First-principles data

We ran r²SCAN on SbSO (I4/mmm) and found that its energy of formation is -0.76 eV per atom.